Q: What does DFT (PBEsol) give for ferric sulfide (Fe2S3) (R-3c, #167) (-3% [0001] uniaxial strain) (remark: doubtful)?
A: The D(E) averaged from about 0.2 eV below to about 0.2 eV above E_F is 0.280 states/eV per atom.

Q: What does DFT (PBEsol) give for Ni2CuSn (Fm-3m, #225)?
A: The D(E) averaged from about 0.2 eV below to about 0.2 eV above E_F is 0.541 states/eV per atom, the ⟨v_F⟩ is 6.201 10⁵ m/s, the elastic modulus C11 is 170.5 GPa, the elastic modulus C12 is 173.8 GPa and the elastic modulus C44 is 99.09 GPa.

Q: What does GW (G₀W₀@PBE) give for Ga2AlAs3 (Imm2, #44)?
A: The calculated energy gap is 1.46 eV.

Task: estimate the PBE+D3(BJ) result for titanium(IV) sulfide (TiS2) (P-3m1, #164) ((0001) biaxial strain, ε_∥ = +3%, ε_⊥ = 0) (remark: doubtful).
Answer: D(E) averaged from about 0.2 eV below to about 0.2 eV above E_F 0.136 states/eV per atom

Q: What does DFT (PBE) give for Zr2HfCN2 (I4/mmm, #139)?
A: The density is 9.033 g/cm³, the mean nearest-neighbour (NN) spacing is 2.294 Å, the cell parameter a is 3.260 Å, the lattice parameter c is 13.87 Å and the average Zr-site bond length (6 nearest neighbors) is 2.308 Å.

Q: What does DFT (PBEsol) give for ZrTi2N3 (P-3m1, #164) (ordered P-3m1 structure with 33% unlike-atom pairs)?
A: The D(E) averaged from about 0.4 eV below to about 0.4 eV above E_F is 0.368 states/eV per atom.

Q: What does DFT (PBE) give for HfTi4C2N3 (Imm2, #44) (-1% (001) biaxial strain)?
A: The cell parameter a is 3.056 Å, the unit-cell parameter b is 4.296 Å, the lattice parameter c is 15.49 Å, the density is 7.116 g/cm³, the mean nearest-neighbour (NN) spacing is 2.131 Å and the minimum distance from Ti to its nearest neighbors is 2.102 Å.

Task: estimate the PET-OMAD-S (machine-learned potential) result for Ti2CdN2 (P4mm, #99).
Answer: elastic modulus C11 129.1 GPa, elastic modulus C12 189.1 GPa, elastic modulus C13 52.57 GPa, elastic modulus C33 105.0 GPa and elastic modulus C44 -5.18 GPa

Q: What does DFT (PBEsol) give for Cr5VC4 (P-3m1, #164)?
A: The D(E) averaged from about 0.2 eV below to about 0.2 eV above E_F is 0.886 states/eV per atom.

Q: What does DFT (LDA) give for GeSiCSn (P3m1, #156) (-0.8% [11-20] uniaxial strain)?
A: The cell volume per atom is 17.6 Å3/atom.

Task: estimate the PET-MAD-S 1.6 (machine-learned potential) result for YPdGe (F-43m).
Answer: isotropic shear modulus μ (Hill approximation) 30.55 GPa, Hill Young's modulus E_H 82.53 GPa, elastic modulus C11 139.5 GPa, elastic modulus C12 68.33 GPa, elastic modulus C44 27.59 GPa and isotropic Poisson ratio (VRH) 0.351

Task: estimate the DFT (PBE) result for Sc3Al2N5 (R-3m) (+1.5% uniaxial strain along [11-20], other dimensions held).
Answer: mean nearest-neighbour (NN) spacing 2.153 Å, minimum distance from N to its nearest neighbors 2.105 Å and maximum first-shell bond length around nitrogen 2.235 Å

Q: What does DFT (PBE) give for SiGe (P-6m2, #187) (remark: doubtful: the gap is so narrow that the bands may be crossed or inverted)?
A: The calculated minimum vertical band gap is 0.247 eV.

Task: estimate the DFT (PBE) result for CuSn2SbCl8 (P4mm).
Answer: electron effective mass m* 1.26 m0

Task: estimate the rev-vdW-DF2 result for zirconium nitride iodide (ZrNI) (R-3m, #166) (-0.5% (0001) biaxial strain).
Answer: cell volume per atom 21.2 Å3/atom

Q: What does DFT (PBEsol) give for Mo6PtAl (P-4m2, #115)?
A: The cell parameter a is 4.938 Å, the lattice parameter c is 9.907 Å, the density is 10.97 g/cm³, the mean nearest-neighbour (NN) spacing is 2.527 Å, the minimum distance from Pt to its nearest neighbors is 2.764 Å and the maximum first-shell bond length around platinum is 2.784 Å.